Calculated properties

Within DFT (PBEsol), a 2D sheet of ordered Mo$_{0.5}$W$_{0.5}$S$_2$ (biaxial strain ε$_∥$ = +1.5%) is found to have a conduction band minimum below the vacuum level of 4.26 eV. Within PBE0@PBE, a sheet of BO2N (-0.5% uniaxial strain in its plane, at right angles to a shortest lattice vector) (remark: doubtful) is found to have a conduction band minimum below the vacuum level of 5.91 eV. A 2D sheet of BiSbTe$_3$ (biaxial strain ε$_∥$ = -0.5%) was studied in DFT (PBEsol), where its conduction band minimum below the vacuum level equals 4.29 eV. Within RPBE, a sheet of ZrSnS2Se2 (+2% biaxial strain in its plane) is found to have a conduction band minimum below the vacuum level of 6.17 eV.